Computed values

* Al4 Pt1 Si2 Sr1 (#123): r²SCAN crystallographic density D_x 4.99 g/cm^3, energy above the convex hull of competing phases -38 meV/atom, cohesive energy of the solid 4.52 eV/atom, total DOS at the Fermi energy 0.18 per eV per atom
* Mn1 P5 Si3 (#1): r²SCAN crystallographic density D_x 3.40 g/cm^3, cohesive energy of the solid 3.99 eV/atom
* Hg4 S2 Se1 Te1 (#121): r²SCAN+rVV10 crystallographic density D_x 7.79 g/cm^3, energy above the convex hull of competing phases 45 meV/atom, cohesive energy of the solid 1.97 eV/atom, total DOS at the Fermi energy 0.01 per eV per atom
* RbBiO2 (Pbcm): r²SCAN+rVV10 crystallographic density D_x 6.21 g/cm^3, energy above the convex hull of competing phases 64 meV/atom, cohesive energy of the solid 3.72 eV/atom
* Ag1 Cu1 In2 S4 (#160): r²SCAN crystallographic density D_x 5.59 g/cm^3, energy above the convex hull of competing phases 72 meV/atom, cohesive energy of the solid 3.46 eV/atom
* YSc2Se3 (P-3m1): r²SCAN crystallographic density D_x 5.35 g/cm^3, energy above the convex hull of competing phases 30 meV/atom, cohesive energy of the solid 5.16 eV/atom, total DOS at the Fermi energy 0.56 per eV per atom
* Ga3VO7 (R3m): r²SCAN crystallographic density D_x 4.73 g/cm^3, energy above the convex hull of competing phases 22 meV/atom, cohesive energy of the solid 5.21 eV/atom
* Ba5 Hg3 (#193): r²SCAN crystallographic density D_x 6.25 g/cm^3, energy above the convex hull of competing phases 56 meV/atom, cohesive energy of the solid 1.86 eV/atom, total DOS at the Fermi energy 0.58 per eV per atom
* Al1 Be2 Cu1 S4 (#82): r²SCAN crystallographic density D_x 3.02 g/cm^3, energy above the convex hull of competing phases 17 meV/atom, cohesive energy of the solid 4.44 eV/atom
* Ag1 K1 O14 Si4 Ta2 (#35): r²SCAN crystallographic density D_x 4.61 g/cm^3, energy above the convex hull of competing phases 16 meV/atom, cohesive energy of the solid 6.37 eV/atom
* Mo3 N4 Na1 (#160): PBEsol crystallographic density D_x 7.40 g/cm^3, energy above the convex hull of competing phases -30 meV/atom, total DOS at the Fermi energy 0.36 per eV per atom
* O8 Si1 Sn6 (#186): r²SCAN crystallographic density D_x 5.24 g/cm^3, energy above the convex hull of competing phases 45 meV/atom, cohesive energy of the solid 4.81 eV/atom